DFT results

compound & system & functional & remark & result \\
\hline
wurtzite AlN with Zn on 16.7% of the cation sites and Hf on 16.7% of the cation sites & (0001) film at 0% biaxial strain, one quasi-random Al32Zn8Hf8N48 cell, single domain & LDA & not checked against measurements & elastic stiffness coefficient c11 (Voigt notation) 317 GPa; elastic stiffness coefficient c12 (Voigt notation) 148 GPa; elastic stiffness coefficient c13 (Voigt notation) 131 GPa; elastic stiffness coefficient c33 (Voigt notation) 256 GPa; elastic stiffness coefficient c44 (Voigt notation) 91 GPa \\
wurtzite AlN with Zr on 6.25% of the cation sites and compensating vacancies on 2.08% of the cation sites & (0001) film at -1% biaxial strain, one quasi-random Al44Zr3N48 cell, single domain & PBEsol & not checked against measurements & elastic stiffness coefficient c11 (Voigt notation) 356 GPa; elastic stiffness coefficient c12 (Voigt notation) 151 GPa; elastic stiffness coefficient c13 (Voigt notation) 112 GPa; elastic stiffness coefficient c33 (Voigt notation) 311 GPa; elastic stiffness coefficient c44 (Voigt notation) 99 GPa \\
wurtzite-type GaN with gadolinium substituted on 8.33% of the cation sites & (0001) film, -1% biaxial strain, one Ga₄₄Gd₄N₄₈ SQS, single-domain & PBEsol & not checked against measurements & elastic stiffness coefficient c11 (Voigt notation) 314 GPa; elastic stiffness coefficient c12 (Voigt notation) 139 GPa; elastic stiffness coefficient c13 (Voigt notation) 109 GPa; elastic stiffness coefficient c33 (Voigt notation) 332 GPa; elastic stiffness coefficient c44 (Voigt notation) 77 GPa \\
wurtzite-structure GaN containing 33.3 at.% zinc and 16.7 at.% tantalum relative to total cations & no applied stress, one SQS realization with cell contents Ga₂₄Zn₁₆Ta₈N₄₈, uniformly poled (one domain) & LDA & not checked against measurements & elastic stiffness coefficient c11 (Voigt notation) 286 GPa; elastic stiffness coefficient c12 (Voigt notation) 136 GPa; elastic stiffness coefficient c13 (Voigt notation) 112 GPa; elastic stiffness coefficient c33 (Voigt notation) 253 GPa; elastic stiffness coefficient c44 (Voigt notation) 68 GPa \\
Si-doped wurtzite AlN with Si on 6.25% of cation sites and charge-compensating vacancies on 2.08% of cation sites & (0001) film, +1% biaxial strain, one Al₄₄Si₃N₄₈ SQS, single-domain & r2SCAN+rVV10 & not checked against measurements & elastic stiffness coefficient c11 (Voigt notation) 378 GPa; elastic stiffness coefficient c12 (Voigt notation) 121 GPa; elastic stiffness coefficient c13 (Voigt notation) 103 GPa; elastic stiffness coefficient c33 (Voigt notation) 345 GPa; elastic stiffness coefficient c44 (Voigt notation) 122 GPa \\
wurtzite-structure AlN containing 12.5 at.% strontium and 12.5 at.% germanium relative to total cations & no applied stress, one SQS realization with cell contents Al₃₆Sr₆Ge₆N₄₈, uniformly poled (one domain) & HSE06 & not checked against measurements & elastic stiffness coefficient c11 (Voigt notation) 304 GPa; elastic stiffness coefficient c12 (Voigt notation) 126 GPa; elastic stiffness coefficient c13 (Voigt notation) 99 GPa; elastic stiffness coefficient c33 (Voigt notation) 308 GPa; elastic stiffness coefficient c44 (Voigt notation) 89 GPa \\
Pca2₁ HfO₂ with 6.25% Al on cation sites and compensating vacancies on 1.56% of O sites, dopants filling adjacent cation planes perpendicular to the b axis in turn & fully relaxed (zero stress), Hf₃₀Al₂O₆₃ supercell, single ferroelectric domain, Voigt axes 1 ∥ long lattice vector and 3 ∥ P counted from fluorite & r2SCAN & not checked against measurements & elastic stiffness coefficient c11 (Voigt notation) 301 GPa; elastic stiffness coefficient c22 (Voigt notation) 398 GPa; elastic stiffness coefficient c33 (Voigt notation) 398 GPa; elastic stiffness coefficient c23 (Voigt notation) 128 GPa; elastic stiffness coefficient c13 (Voigt notation) 81 GPa; elastic stiffness coefficient c12 (Voigt notation) 122 GPa \\
polar Pca2₁ HfO₂ with cation-site Al and anion-site F fractions of 3.12% and 1.56% respectively & σ = 0, Hf₃₁AlO₆₃F SQS (one configuration), monodomain, direction 1 = longest axis, direction 3 = +P defined from the fluorite structure & r2SCAN & not checked against measurements & elastic stiffness coefficient c11 (Voigt notation) 355 GPa; elastic stiffness coefficient c22 (Voigt notation) 408 GPa; elastic stiffness coefficient c33 (Voigt notation) 406 GPa; elastic stiffness coefficient c23 (Voigt notation) 132 GPa; elastic stiffness coefficient c13 (Voigt notation) 100 GPa; elastic stiffness coefficient c12 (Voigt notation) 134 GPa \\
Ti-doped polar orthorhombic ZrO₂ (Pca2₁) with Ti on 12.5% of cation sites & σ = 0, Zr₂₈Ti₄O₆₄ SQS (one configuration), monodomain, direction 1 = longest axis, direction 3 = +P defined from the fluorite structure & r2SCAN+rVV10 & not checked against measurements & elastic stiffness coefficient c11 (Voigt notation) 249 GPa; elastic stiffness coefficient c22 (Voigt notation) 353 GPa; elastic stiffness coefficient c33 (Voigt notation) 346 GPa; elastic stiffness coefficient c23 (Voigt notation) 96 GPa; elastic stiffness coefficient c13 (Voigt notation) 44 GPa; elastic stiffness coefficient c12 (Voigt notation) 79 GPa \\
wurtzite-structure Al₀.₆₇Sc₀.₃₃N containing 4.17 at.% calcium and 4.17 at.% titanium relative to total cations & no applied stress, one SQS realization with cell contents Al₂₈Sc₁₆Ti₂Ca₂N₄₈, uniformly poled (one domain) & HSE06 & not checked against measurements & elastic stiffness coefficient c11 (Voigt notation) 291 GPa; elastic stiffness coefficient c12 (Voigt notation) 147 GPa; elastic stiffness coefficient c13 (Voigt notation) 132 GPa; elastic stiffness coefficient c33 (Voigt notation) 191 GPa; elastic stiffness coefficient c44 (Voigt notation) 99 GPa \\
polar orthorhombic ZrO₂ whose cation sites are 12.5% Al and 6.25% Si, with 3.12% of the O sites vacant to compensate & σ = 0, Zr₂₆Al₄Si₂O₆₂ SQS (one configuration), monodomain, direction 1 = longest axis, direction 3 = +P defined from the fluorite structure & PBEsol & not checked against measurements; the polar phase is strongly distorted & elastic stiffness coefficient c11 (Voigt notation) 211 GPa; elastic stiffness coefficient c22 (Voigt notation) 310 GPa; elastic stiffness coefficient c33 (Voigt notation) 320 GPa; elastic stiffness coefficient c23 (Voigt notation) 120 GPa; elastic stiffness coefficient c13 (Voigt notation) 89 GPa; elastic stiffness coefficient c12 (Voigt notation) 103 GPa \\
polar orthorhombic (Pca21) Hf0.5Zr0.5O2 with Zn on 3.12% of the cation sites and compensating vacancies on 1.56% of the O sites & (001) film at +2% biaxial strain, one quasi-random Zr16Hf15ZnO63 cell, single domain, axis 1 the long one and 3 along the polarization as counted from fluorite & r2SCAN & not checked against measurements & elastic stiffness coefficient c11 (Voigt notation) 209 GPa; elastic stiffness coefficient c22 (Voigt notation) 354 GPa; elastic stiffness coefficient c33 (Voigt notation) 353 GPa; elastic stiffness coefficient c23 (Voigt notation) 107 GPa; elastic stiffness coefficient c13 (Voigt notation) 59 GPa; elastic stiffness coefficient c12 (Voigt notation) 58 GPa \\
wurtzite-structure GaN containing 25 at.% zinc and 25 at.% hafnium relative to total cations & no applied stress, one SQS realization with cell contents Ga₂₄Zn₁₂Hf₁₂N₄₈, uniformly poled (one domain) & PBEsol & not checked against measurements & elastic stiffness coefficient c11 (Voigt notation) 258 GPa; elastic stiffness coefficient c12 (Voigt notation) 130 GPa; elastic stiffness coefficient c13 (Voigt notation) 118 GPa; elastic stiffness coefficient c33 (Voigt notation) 192 GPa; elastic stiffness coefficient c44 (Voigt notation) 67 GPa \\
polar orthorhombic (Pca21) Hf0.5Zr0.5O2 with La on 3.12% of the cation sites and Ta on 3.12% of the cation sites & stress-free, one quasi-random Hf15Zr15LaTaO64 cell, single domain, axis 1 the long one and 3 along the polarization as counted from fluorite & r2SCAN+rVV10 & not checked against measurements & elastic stiffness coefficient c11 (Voigt notation) 369 GPa; elastic stiffness coefficient c22 (Voigt notation) 395 GPa; elastic stiffness coefficient c33 (Voigt notation) 375 GPa; elastic stiffness coefficient c23 (Voigt notation) 130 GPa; elastic stiffness coefficient c13 (Voigt notation) 109 GPa; elastic stiffness coefficient c12 (Voigt notation) 146 GPa \\
polar o-phase HfO₂ with Zr on 75% of cation sites, the dopants occupying neighbouring cation planes one after another, perpendicular to the Pca2_1 c axis & fully relaxed (zero stress), Zr₂₄Hf₈O₆₄ supercell, single ferroelectric domain, Voigt axes 1 ∥ long lattice vector and 3 ∥ P counted from fluorite & HSE06 & not checked against measurements & elastic stiffness coefficient c11 (Voigt notation) 363 GPa; elastic stiffness coefficient c22 (Voigt notation) 410 GPa; elastic stiffness coefficient c33 (Voigt notation) 402 GPa; elastic stiffness coefficient c23 (Voigt notation) 132 GPa; elastic stiffness coefficient c13 (Voigt notation) 103 GPa; elastic stiffness coefficient c12 (Voigt notation) 139 GPa \\
polar orthorhombic (Pca21) ZrO2 with Y on 3.12% of the cation sites and Nb on 3.12% of the cation sites & stress-free, one quasi-random Zr30YNbO64 cell, single domain, axis 1 the long one and 3 along the polarization as counted from fluorite & r2SCAN & not checked against measurements & elastic stiffness coefficient c11 (Voigt notation) 340 GPa; elastic stiffness coefficient c22 (Voigt notation) 381 GPa; elastic stiffness coefficient c33 (Voigt notation) 373 GPa; elastic stiffness coefficient c23 (Voigt notation) 124 GPa; elastic stiffness coefficient c13 (Voigt notation) 98 GPa; elastic stiffness coefficient c12 (Voigt notation) 129 GPa \\